First-principles data

PET-OMat-S (machine-learned potential) predicts that the (10-10) facet of EuIn2Bi2 [P-3m1] (9.2 Å film) has a surface energy of 0.4 J/m2.

DFT (r2SCAN) gives the (110) facet of AgCu2Al3 [P2/m] (9.5 Å film) a surface energy of 0.8 J/m2.

PET-MAD-S 1.6 (machine-learned potential) predicts that the (100) facet of RbLiS [P4/nmm] (10.9 Å film) has a surface energy of 0.4 J/m2.

DFT-PBEsol predicts that the (0001) facet of β-silicon nitride (4.4 Å film) has a surface energy of 3.0 J/m2. When Si3N4 (phase not stated) is measured, the mean surface energy is 1.8 J/m² (powder, clean, not oxidised).

DFT-PBEsol predicts that the (100) facet of ZrGa3 [I4/mmm] (7.7 Å film) has a surface energy of 1.7 J/m2.

SevenNet-0 (machine-learned potential) predicts that the (001) facet of silicon-II (4.6 Å film) has a surface energy of 0.8 J/m2. In experiments on Si (Fd-3m), the surface energy is 1.23 J/m² ({111} implied).

PBE+D3(BJ) predicts that the (11-20) surface of Sn4C3Ge [R3m] (3.8 Å film) (remark: doubtful: it includes the strain energy of another functional's geometry) has a surface energy of 1.0 J/m2.

DFT (r2SCAN) predicts that the (11-20) surface of Ga5P4As [R3m] (5.9 Å film) (remark: doubtful: it includes the strain energy of another functional's geometry) has a surface energy of 0.9 J/m2.

MACE-MPA-0 (machine-learned potential) gives the (100) facet of CoPdSi2 [P21] (13.9 Å film) a surface energy of 1.1 J/m2.

SevenNet-l3i5 (machine-learned potential) predicts that the (10-10) facet of titanium monosulfide [P63/mmc] (5.6 Å film) has a surface energy of 0.7 J/m2.

PBE+D3(BJ) gives the (10-10) surface of wurtzite AlN [P63mc] (10.8 Å film) (remark: doubtful: it includes the strain energy of another functional's geometry) a surface energy of 2.7 J/m2.

revPBE gives the (111) facet of cuprous oxide [Pn-3m] (4.9 Å film) (remark: doubtful: it includes the strain energy of another functional's geometry) a surface energy of 0.5 J/m2.

DFT-PBEsol predicts that the (11-20) facet of AuAg3 [R-3m] (4.3 Å film) has a surface energy of 1.2 J/m2.

PET-OMat-S (machine-learned potential) gives the (10-10) facet of tantalum nitride [P63/mmc] (7.5 Å film) a surface energy of 1.7 J/m2.

DFT-PBE predicts that the (010) facet of TiMo [Cmmm] (11.7 Å film) has a surface energy of 2.2 J/m2.

vdW-DF gives the (100) facet of TiNbO4 [Cmmm] (13.2 Å film) (remark: doubtful: it includes the strain energy of another functional's geometry) a surface energy of 0.6 J/m2.